Computed values

a-InGaZnO₄ model prepared by cooling at 270 K/ps, O atom (neighbours Zn at 1.85 Å (which has 3 O), In at 2.03 Å (4 O), In at 2.22 Å (6 O); 3.19 Å from the defect) at an O vacancy (charge +2; the missing O was bonded to 2 In and 1 Zn; nearest metals Zn at 2.0 Å, In at 2.0 Å, In at 2.6 Å, Ga at 3.1 Å and Ga at 3.2 Å) by r²SCAN ΔSCF (remark: not checked against measurements; a learned potential made the glass; without the cell's charged background, about 0.2 eV higher per unit of positive charge) => O 1s core-level binding energy shift relative to the O average in the defect-free film 0.08 eV
amorphous SiO2 with 4.1 OH per nm², O atom (bonded to Mo) of intact adsorbed MoOCl4, coverage 0.69 per nm² by PBEsol ΔSCF on r²SCAN+rVV10 geometries (remark: not checked against measurements; one small patch, and a learned potential made the glass; the surface is metastable, as it has a lower form) => O 1s BE shift (reference: O attached to Mo in MoOCl₄ vapor) -1.19 eV